Calculated properties

Within HSE06, trigonal BaCa₂RuFe₂O₉ (space group P3m1) is found to have a computed Eg of 0.00 eV.
Within HISS, the hexagonal Hf₄GeC₂Bi (11-20) surface (space group P-6m2) (8.3 Å film) is found to have a computed Eg of 0.00 eV.
the monoclinic Ti₄CoAl₃ (010) surface (space group Cm) (6.0 Å film) was studied in HSE06, where its computed Eg equals 0.00 eV.
Within HSE06, tetragonal In₂GeS (space group I-42d) is found to have a computed Eg of 0.60 eV.